crystal, case, theory, remark, solution energy (taking up α-cristobalite and giving off monoclinic ZrO2) [eV per Si], magnitude of the change on doping in the vacuum-level step [eV]
isolated slab with 6 metal-atom layers built from bulk P21/c ZrO2 in the (001) orientation, "bare 2×1 supercell of 54 Å² with 1 Si substituting for Zr, dopants at mid-film", LDA on r2SCAN+rVV10 geometries, not checked against measurements; the doped film is only metastable, 1.178, 0.01